Simulation summary

[PBE0@PBE] Sn3SiO8 (space group C2/m): calculated bandgap = 3.49 eV
[GGA-PBEsol] Ta2MoSi6 (space group C222): calculated bandgap = 0.00 eV